First-principles data

formula	space group	case	theory	remark	work function [eV]
trigonal PtNiAgAl$_3$ intermetallic	P3m1, no. 156	(11$\bar{2}$0) slab, 8.6 Å thick	hybrid DFT (HSE06)	-	4.38
orthorhombic Rh$_3$Ni intermetallic	Pmmm, no. 47	(110) slab, 6.5 Å thick	hybrid DFT (HSE06)	doubtful	4.89
cubic nickel indium carbide (Ni$_6$In$_2$C)	Fm$\bar{3}$m, no. 225	(111) slab, 4.3 Å thick	DFT (r2SCAN)	-	4.91
tetragonal Ta$_3$W$_5$ intermetallic	P4/mmm, no. 123	(110) slab, 9.0 Å thick	hybrid DFT (HSE06)	-	4.81
orthorhombic Sc$_3$As$_2$S(010) surface	Immm, no. 71	10.7 Å thick	AM05	-	3.37
tetragonal YPd$_2$Sn$_2$ intermetallic	P4/nmm, no. 129	(100) slab, 4.4 Å thick	r2SCAN+SOC	-	4.11
Pd5Ag	P4/mmm	(110) surface, 11.7 Å film	DFT (r2SCAN)	-	4.95
rock-salt plutonium antimonide(001) surface	-	12.3 Å thick	DFT (PBEsol)	-	4.24
trigonal TaNbW$_4$ intermetallic	P$\bar{3}$m1, no. 164	(11$\bar{2}$0) slab, 6.8 Å thick	DFT (r2SCAN)	-	4.75
tetragonal HfCuSiAs(100) surface	P4/nmm, no. 129	5.4 Å thick	rMS-RPBEl	-	4.52
tetragonal CaLa$_4$Zn$_5$ intermetallic	P4/mmm, no. 123	(110) slab, 10.4 Å thick	DFT (PBEsol)	-	2.96
monoclinic Hf$_2$S$_2$SeTe	Pm, no. 6	nanosheet, 2-layer	DFT (LDA)	doubtful	5.36
orthorhombic calcium copper oxide (Ca$_2$Cu$_3$O$_5$)	Cmmm, no. 65	(100) slab, 5.8 Å thick	DFT (PBEsol)	-	4.30
hexagonal Ba$_2$CuZn intermetallic	P6$_3$/mmc, no. 194	(10$\bar{1}$0) slab, 11.5 Å thick	WC	-	1.23
tetragonal ScSbSe(110) surface	P4/nmm, no. 129	13.4 Å thick	SCAN+rVV10	-	3.94
monoclinic VPt$_3$ intermetallic	P2$_1$/m, no. 11	(001) slab, 8.9 Å thick	r2SCAN+rVV10	doubtful	5.38